First-principles data

With r2SCAN meta-GGA, we obtain for NiPtBi3 [P21/m] a lattice parameter a of 7.578 angstrom, a b-axis length of 4.087 angstrom, a unit-cell parameter c of 7.633 angstrom, a ρ of 12.44 g/cm3, an average distance from each atom to its closest neighbor of 2.739 angstrom and an angle β between the conventional lattice vectors a and c of 96.09 °. Calculations on MoTi3C3N [R3m] (-1.5% biaxial strain in the (10-10) plane) with r2SCAN meta-GGA yield an average volume per atom of 9.8 Å³/atom. Calculations on Al3B3N3SbP2 [P31m] (+0.75% biaxial strain in the (0001) plane) with DFT (PBEsol) yield a median energy of optical transitions of 5.171 eV, a strain energy per atom of 1.473 meV atom⁻¹ and a direction-averaged in-plane stress σip (positive for tension) of 2.847 GPa. With r2SCAN meta-GGA, we obtain for AlIn3As2Sb2 [P3m1] a ρ of 5.247 g/cm3, an average distance from each atom to its closest neighbor of 2.647 angstrom, a lattice parameter a of 4.388 angstrom, a unit-cell parameter c of 14.52 angstrom and an avg. NN distance at the Al site (4 neighbors) of 2.584 angstrom. With DFT (PBEsol), we obtain for Li5PO [P4/mmm] a ρ of 1.768 g/cm3, an average distance from each atom to its closest neighbor of 2.260 angstrom, a lattice parameter a of 3.706 angstrom, a unit-cell parameter c of 5.587 angstrom and an avg. NN distance at the O site (8 neighbors) of 2.165 angstrom. Calculations on CrB-type vanadium monoboride [Cmcm] (-2.25% uniaxial strain along [100], other dimensions held) with SCAN+rVV10 yield a density of states N(E) averaged over approximately EF ± 0.2 eV of 0.279 states/eV per atom, a mean carrier speed at the Fermi energy of 4.367 10⁵ m/s, a strain energy per atom of 8.017 meV atom⁻¹ and a uniaxial stress (tension positive) of -13.42 GPa. Calculations on AuScCa [P-62m] with PET-OMat-S (machine-learned potential) (remark: doubtful: it relaxed to a cell whose proportions differ from the given one's by over 8%; without LO-TO splitting) yield a highest optical phonon frequency at Γ of 239 cm⁻¹. Calculations on ZrNH [F-43m] with r2SCAN meta-GGA yield an average volume per atom of 10.5 Å³/atom. With r2SCAN+rVV10, we obtain for C6H2Cl2N2O [P212121] (remark: doubtful) a hole effective mass (harmonic mean over directions) of 7.392 mₑ. With RPA@r2SCAN, we obtain for CdCoRhTa [I-4m2] a ΔHf of -0.16 eV/atom. With DFT (PBEsol), we obtain for Ba2Au3Sn4As [P-4m2] a computed Eg of 0.00 eV. With MS1, we obtain for Pt2Si3 [P6_3/mmc] (+2% biaxial strain in the (10-10) plane) an average volume per atom of 16.0 Å³/atom.